According to HSE06 on r2SCAN geometries, an H atom (neighbours Ga at 1.72 Å (which has 4 O), In at 1.90 Å (4 O); nearest O at 2.52 and 2.53 Å) at interstitial H (charge -1; as H on metal; nearest metals Ga at 1.7 Å, In at 1.9 Å, In at 2.9 Å, In at 3.2 Å and Ga at 3.6 Å) in amorphous indium gallium oxide with an atomic In:Ga ratio of 2:1 (remark: such values missed their lab check, which had only other elements; a learned potential made the glass; usually not the lowest form at this charge) has a ²H quadrupole coupling constant C_Q of 0.066 MHz and an electric field gradient asymmetry parameter of 0.28.